crystal & symmetry & case & functional & density of states within about 0.4 eV of the Fermi level [states/eV per atom] \\
\hline
ReB2 & P63/mmc, hexagonal & at p = 8 GPa & DFT (PBEsol) & 0.350 \\